{"formula": "Cs5TlSc2B4O12", "sg": "No. 1", "xc": "r²SCAN", "heat of formation [eV per atom]": -2.56}
{"formula": "CdSrO2", "sg": "No. 166", "case": "temperature: 600, bands: hse06, doping: 21", "xc": "r2SCAN's bands fitted to HSE06's (with spin-orbit coupling)", "bandgap of the input band structure (HSE06 with spin-orbit coupling, negative if the bands overlap) [eV]": 3.16}
{"formula": "Nb2In2CS2", "sg": "R-3m", "xc": "vdW-DF3-opt2", "heat of formation [eV per atom]": -0.74}
{"formula": "NbBe2C2", "sg": "P-3m1", "case": "(01-11) surface", "xc": "r²SCAN", "surface energy [J m⁻²]": 1.62}
{"formula": "ZnGaNOF6", "sg": "Pnma", "xc": "r2SCAN+rVV10", "B0 [GPa]": 29}
{"formula": "Zr2TmTe3", "sg": "No. 189", "xc": "r2SCAN+rVV10", "crystal density [g/cm^3]": 8.09, "energy relative to the most stable decomposition products [meV/atom]": 74, "total density of states (TDOS) at EF [per eV per atom]": 0.61}
{"formula": "Sn2NaAs2", "sg": "No. 166", "xc": "r2SCAN+rVV10", "plasma energy along the a direction [eV]": 3.06, "ħω_p,b [eV]": 3.06, "intraband plasma frequency for c-axis polarisation [eV]": 1.97, "ωp (maximum over directions) [eV]": 3.06}
{"formula": "TiZr5N6", "sg": "No. 164", "xc": "anisotropic Eliashberg theory in r2SCAN", "Tc within anisotropic Migdal-Eliashberg theory at the r2SCAN level [K]": 13.5}